Computed values

Formula & Symmetry & Theory & Remark & Result \\
\hline
KCdFBrCl & Cm, no. 8 & MS-PBEl & doubtful: it includes the strain energy of another functional's geometry & formation energy per atom -1.7 eV atom⁻¹ \\
PbCu$_3$Te$_2$Se$_2$ & Fmm2, no. 42 & DFT (r2SCAN) & - & ρ 6.561 g cm⁻³; ⟨d$_{NN}$⟩ 2.481 Å; lattice parameter along the a axis 8.241 Å; lattice constant b 8.364 Å; unit cell dimension c 11.91 Å; average nearest-neighbor distance at the 3-coordinate Te site 2.556 Å \\
Fe$_3$Co$_3$PdNi$_5$ & Pmm2, no. 25 & AM05 & - & net spin moment 1.4 μ_B/atom \\
Zr$_2$V$_2$C$_3$ & C2/m, no. 12 & PET-OMAD-S (machine-learned potential) & - & formation energy per atom -0.8 eV atom⁻¹ \\